Computed values

When the reaction Al-O + HCl → Al-Cl + H-O of one molecule with one Al-O bond in a-Al2SiO5 (mean over 3 typical bonds) is calculated with rev-vdW-DF2 on r2SCAN+rVV10 geometries (remark: the same calculation in r2SCAN+rVV10 missed its lab check on reaction energies; a learned potential made the glass; the search is unsure in glasses with a metal; many such bonds gave no path; at some sites the attacked bond doesn't fully break), the reaction energy relative to the gas-phase molecule and the pristine glass (negative = exothermic) is 1.55 eV.
We ran r2SCAN on an In atom (bonded to 5 O; 3.59 Å from the defect) at an O vacancy (charge 0; the missing O was bonded to 1 In, 1 Ga and 2 Zn; nearest metals In at 1.7 Å, Zn at 1.9 Å, Zn at 2.2 Å, Ga at 2.6 Å and In at 3.6 Å) in amorphous In-Ga-Zn oxide (In:Ga:Zn = 3:2:1) (remark: not checked against measurements; a learned potential made the glass; includes a lasting rearrangement of the glass; with the core hole its sign may differ) and found that its In 1s binding energy shift in the initial-state approximation, relative to the In mean in the pristine film is -0.04 eV and its defect-induced initial-state shift in the In 1s binding energy of the same atom is 0.07 eV.
When the first transition state in the aqueous cleavage of the Ge-Ge bond of Ge(GeH3)(OH)2-GeH3 (a cluster model of germanium) by water (2 further explicit waters, in pure water, direct path with no adduct; at this point: Ge-O forms, Ge-Ge breaks and H transfer) is calculated with ωB97M-V/SMD//B3LYP-D4, the Ge-Ge Wiberg bond order (bond to the leaving group) is 0.17, the charge of the central Ge in Knizia's intrinsic atomic orbital scheme is 1.28 e, the intrinsic atomic orbital (IAO) charge of the departing germanium is -0.37 e and the Wiberg bond index of the forming Ge–O bond is 0.67.
When Ti on Zr's site next to interstitial O in monoclinic ZrO2 (P21/c) (charge +1, C1 symmetry) is calculated with RPBE at r2SCAN's lattice, the O-O bond distance at the defect site is 1.395 angstrom.
When COOH on Ru(0001) with 0.6 p-cymene nm⁻² preadsorbed (1.59 nm² cell, cymene: p-cymene) is calculated with r2SCAN+rVV10//rev-vdW-DF2 (remark: the same calculation in rev-vdW-DF2 missed its lab check on clean surfaces), the formation energy w.r.t. H2O(g) + CH4(g) + H2(g) is 0.98 eV.
We ran r2SCAN on r2SCAN+rVV10 geometries on an S atom (in SH; bonded to H, and to 2 Ga of the surface) of reacted H2S (split into SH (on Ga) and H (on O)) on bare β-Ga2O3 (010) surface (coverage 0.73 per nm²) (remark: the surface is metastable, as it has a lower form; other products may be lower) and found that its ground-state Bader charge of S is -0.47 e, its q_Bader(S) with the core hole (hole charge included) is -0.29 e and its Bader electrons gained by the adsorbate upon core-hole creation (overestimates the charge transfer) is 0.45.
We ran rev-vdW-DF2 on an ordered monolayer of the carboxylic acid C19H38O2 (R-COOH → RCOO* + H*, R = octadecyl, H* on a surface anion) on bare α-Al2O3(1-102) (2.74 molecules per nm², 2 per cell) (remark: this kind of calculation missed its lab check; such tilts were far too large) and found that its mean tilt angle θ of the tails relative to the surface normal is 61.5 degrees.
When the gas-phase protolysis Ru(C2H5)Cp(CO)2 + HBr → RuCpBr(CO)2 + C2H6 is calculated with transition-state theory with Eckart tunneling on ωB97M-V//ωB97X-D3(BJ) (remark: this method missed its lab check on rates), the log10 of the fraction of collisions leading to reaction at 100 °C (high-pressure limit) is -12.9, the log10 of the fraction of collisions leading to reaction at 200 °C (high-pressure limit) is -11.2, the log10 of the fraction of collisions leading to reaction at 300 °C (high-pressure limit) is -10.0 and the log10 of the fraction of collisions leading to reaction at 400 °C (high-pressure limit) is -9.1.